First-principles data

Within DFT-r2SCAN, CCsLiN2 (No. 13) is found to have a nearest neighbours (C–N) of 1.23 Å, a nearest neighbours (Li–N) of 2.11 Å and a nearest neighbours (Cs–N) of 3.12 Å.
the (010) C10H12MnN2O6 surface (No. 15) (2 H (out of O2H2) termination above 2 O (out of O2H2) and 2 H) was studied in r2SCAN+rVV10, where its filled surface states above valence top equals 0.22 eV and its tensile surface stress averaged over directions equals -0.2 N/m.
Within DFT-r2SCAN, a statistically disordered mixed crystal of LaxY1−xIr3B2 (x = 0.467) (No. 191) is found to have a volume of 13.6 Å³/atom.
Within r2SCAN+rVV10 with HSE06 band edges, Ta on Mo's site in 2H-MoSe2 (P63/mmc) (in the growth that favours it most) (remark: The perfect crystal gains by a distortion that a defect or a carrier set off in another calculation, so it is probably unstable at 0 K, and these numbers are for the undistorted form) is found to have a formation energy with Fermi level in mid gap of -0.25 eV.
Vanadium at the Li position in antifluorite lithium oxide (in the growth regime where the defect forms most readily) was studied in r2SCAN with HSE06 band edges, where its formation energy with Fermi level at valence band top (charge -2) equals 17.21 eV.
Within DFT-r2SCAN, BaIn2O4 (P21/c) is found to have a nearest neighbours (In–O) of 2.06 Å and a nearest neighbours (Ba–O) of 2.59 Å.
Within DFT-HSE06, the (10-1) CuO8P2Ti surface (No. 11) (2 O termination above O, from the bulk band edges) is found to have an electron affinity of 4.97 eV.
Within DFT-r2SCAN, a neutral Sb vacancy in Sr3Ga3Ge2SbO14 (P321) (Sb-rich) is found to have a unrelaxed formation energy of 14.31 eV and a change of net moment of 1 μB.
Ni_Pt in F2OPt (No. 29) (in equilibrium with the host's decomposition products) was studied in r2SCAN+rVV10 with HSE06 band edges (remark: further charges may be stable), where its formation energy with Fermi level in mid gap equals 3.15 eV.
Within r2SCAN+rVV10, the (111) vacancy-ordered double perovskite rubidium hexabromopalladate surface (No. 225) (RbBr3 termination above Pd, from the bulk band edges) is found to have an ionization energy of 6.33 eV.
Within r2SCAN+rVV10 with HSE06 band edges, Br_Te in GeInTe3 (No. 148) is found to have a transition level above valence band (+1/-1) of 1.01 eV and a transition level below conduction band (+1/-1) of 0.14 eV.
Within r2SCAN+rVV10 with HSE06 band edges, Mg_Al in AlInSb2 (No. 160) is found to have a transition level above valence band (0/-1) of 0.03 eV and a transition level below conduction band (0/-1) of 1.13 eV.